Computed values

Within r²SCAN, ThNi7 (P-3m1) is found to have a volumetric mass density of 10.32 g/cc, an E_hull (compound itself excluded from the hull) of 24 meV/atom, an energy of cohesion of 5.06 eV atom⁻¹ and a density of states at the Fermi level of 1.01 per eV per atom.
BaO11P2Ta2 (#166) was studied in r²SCAN, where its volumetric mass density equals 5.20 g/cc, its E_hull (compound itself excluded from the hull) equals -1 meV/atom and its energy of cohesion equals 6.45 eV atom⁻¹.